Computed values

Q: What does r²SCAN give for Hf₃In intermetallic [I4/mmm]?
A: The electrons per atom (filled shells, Hf 5d) is 3.0, the band centre from the Fermi level (filled shells, Hf 5d) is -1.53 eV, the electrons per atom (filled shells, In 5s) is 1.1, the band centre from the Fermi level (filled shells, In 5s) is -6.41 eV, the electrons per atom (filled shells, In 5p) is 2.5 and the band centre from the Fermi level (filled shells, In 5p) is -2.64 eV.

Task: estimate the r2SCAN+U result for Ca4 Fe3 O24 Si8 Zn1 [P2].
Answer: formation energy -2.9 eV per atom

Task: estimate the r2SCAN+rVV10 result for S1 Te2 Y3 [I4/mmm].
Answer: states at the Fermi level 0.39 per eV per atom

Q: What does r²SCAN give for the calcium zinc zirconium nitride CaZnZr₂N₄ [Cmcm]?
A: The electron effective mass is 0.64 electron masses.